DFT results

1. alpha-PbO2-type TiO2, +1% strain along [001], no Poisson relaxation: GFN1-xTB (tight binding) frequency of the lowest Γ-point optical mode (negative values denote imaginary frequencies) 133.0 1/cm
2. In2Ga2SSe3 (P3m1, no. 156), ε_biax = +3% in the (0001) plane: PET-OMat-S+D3(BJ) (machine-learned potential) frequency of the lowest Γ-point optical mode (negative values denote imaginary frequencies) 19.58 1/cm
3. Y2ScAlO6 (P-6m2): GGA-PBEsol frequency of the lowest Γ-point optical mode (negative values denote imaginary frequencies) 101.7 1/cm
4. TiNbCu4Al2 (P4/mmm): PET-OMat-S (machine-learned potential) frequency of the lowest Γ-point optical mode (negative values denote imaginary frequencies) 68.06 1/cm
5. NaCuAlS3 (Imm2, no. 44): MACE-MPA-0 (machine-learned potential) frequency of the lowest Γ-point optical mode (negative values denote imaginary frequencies) -244.7 1/cm
6. KLiNb2O6 (R3): SevenNet-0 (machine-learned potential) frequency of the lowest Γ-point optical mode (negative values denote imaginary frequencies) 41.99 1/cm
7. Sc2HfSiO7 (Cm, no. 8): MACE-MPA-0+D3(BJ) (machine-learned potential) frequency of the lowest Γ-point optical mode (negative values denote imaginary frequencies) 87.18 1/cm
8. InAlAsSb (P3m1, no. 156): PBE+D3(BJ) frequency of the lowest Γ-point optical mode (negative values denote imaginary frequencies) 37.95 1/cm